Computed values

Task: estimate the GW (G₀W₀@r²SCAN) result for ordered Ge₁.₅Si₁.₅N₄ (space group R3).
Answer: calculated largest spacing between adjacent energy levels near the Fermi level 4.942 eV and calculated HOMO-LUMO energy gap ΔE_HL 4.942 eV

Q: What does HISS give for Ni₃Ge₂ (space group R-3m)?
A: The calculated band gap is 0.00 eV.

Q: What does r²SCAN+SOC give for the (110) surface of SnGe3 (space group Pmm2) (3.5 Å film, hydrogen-capped) (remark: doubtful: it includes the strain energy of another functional's geometry)?
A: The E_surf with the bulk solid and H₂ molecules as reference states is 0.436 J/m².

Task: estimate the r²SCAN+SOC result for In₂Te (space group Cmcm) (remark: doubtful: it includes the strain energy of another functional's geometry).
Answer: ΔE_f -0.25 eV atom⁻¹
When In2Te (phase not stated) is measured, the formation enthalpy is -19.1 kcal/mol, or -0.276 eV/atom (298 K).

Task: estimate the GGA-PBEsol result for a neutral vacant palladium site (site 3 of 4) in YNb₂Pd₉ (space group I4/mmm) (24 atoms/cell).
Answer: mean density of states in a window of roughly ±0.4 eV centred on E_F 0.466 states/eV per atom

Q: What does r²SCAN give for cadmium-site tantalum in NaCl-type cadmium selenide (sublattice concentration 1/27)?
A: The ΔE_sub is 0.82 eV.

Task: estimate the r²SCAN result for In4GaAs3N2 (space group C2/m).
Answer: mean atomic volume 18.6 Å³ per atom

Q: What does r²SCAN give for IrPt₄ (space group I4/m)?
A: The mean density of states in a window of roughly ±0.4 eV centred on E_F is 1.362 states/eV per atom.

Q: What does HSE give for aluminum-site tin (site 4 of 4) in IrCu₂Al₉ (space group P4/mmm) (sublattice concentration 1/36)?
A: The mean density of states in a window of roughly ±0.4 eV centred on E_F is 0.276 states/eV per atom.

Task: estimate the N12 result for gallium-site mercury in Sc₅Pt₄Ga (space group P4/mmm) (sublattice concentration 1/4) (remark: doubtful: it includes the strain energy of another functional's geometry).
Answer: ΔE_sub 0.75 eV

Task: estimate the HSE result for a neutral vacant silicon site in Mg₆La₂Si₃ (space group P31m) (66 atoms/cell).
Answer: mean density of states in a window of roughly ±0.4 eV centred on E_F 0.215 states/eV per atom

Task: estimate the r²SCAN result for a neutral Au-on-Pd antisite (site 5 of 5) in Pd12Au3Sb (space group P4/mmm) (32-atom cell).
Answer: mean density of states in a window of roughly ±0.4 eV centred on E_F 0.957 states/eV per atom

Q: What does r²SCAN give for LaPdZnGa₂ (space group I-4m2)?
A: The ΔE_f is -0.70 eV atom⁻¹.

Task: estimate the RS-DDH result for bismuth-site gadolinium in bismuth oxyselenide (space group I4/mmm) (sublattice concentration 1/10).
Answer: calculated largest spacing between adjacent energy levels near the Fermi level 1.431 eV, calculated HOMO-LUMO energy gap ΔE_HL 1.431 eV, cell spin magnetic moment 7 Bohr magnetons and maximum local spin moment 6.935 Bohr magnetons

Task: estimate the DFT-LDA result for platinum-site bismuth in platinum diselenide (space group R-3m) (sublattice concentration 1/8).
Answer: calculated HOMO-LUMO energy gap ΔE_HL 0.000 eV

Q: What does r²SCAN give for TiFeSi (space group Pnma)?
A: The mean density of states in a window of roughly ±0.4 eV centred on E_F is 0.413 states/eV per atom.

Task: estimate the PET-OMat-S (machine-learned potential) result for AuSnBi₂ (space group Pmmn).
Answer: mean atomic volume 30.3 Å³ per atom

Task: estimate the GGA-PBEsol result for the (100) surface of YAgSe2 (space group P-421m) (6.6 Å film).
Answer: calculated min. direct gap 2.064 eV

Q: What does DFT-LDA give for I substituting for Se (site 4 of 6) in TeSe3O (space group P1) (1 in 18) (remark: doubtful: the moment doesn't fit the electron count, so bands are partly filled on this k-mesh)?
A: The cell spin magnetic moment is 0.683 Bohr magnetons and the maximum local spin moment is 0.133 Bohr magnetons.

Task: estimate the r²SCAN+SOC result for the MgPb₂Sn₂S₅(11-20) surface (space group R3m) (8.0 Å thick).
Answer: ionization potential 4.84 eV

Q: What does DD-r²SCANH give for oxygen-site nitrogen (site 3 of 4) in Be₂La₂O₅ (space group C2/c) (sublattice concentration 1/20)?
A: The calculated HOMO-LUMO energy gap ΔE_HL is 3.328 eV, the cell spin magnetic moment is 1 Bohr magnetons and the maximum local spin moment is 0.582 Bohr magnetons.

Task: estimate the GGA-PBEsol result for BaNb₄O₆ (space group P4/mmm).
Answer: mean atomic volume 12.9 Å³ per atom

Q: What does rMS-RPBEl give for a neutral Ti vacancy (site 1 of 3) in Ti3GeO8 (space group P2) (24-atom cell)?
A: The calculated HOMO-LUMO energy gap ΔE_HL is 0.684 eV.

Task: estimate the r²SCAN result for a neutral vacant oxygen site in monoclinic sodium hydroxide (24 atoms/cell).
Answer: avg. 1NN radial relaxation around the defect (+ outward, − inward) -0.825 Å and greatest distance moved by any host atom 0.829 Å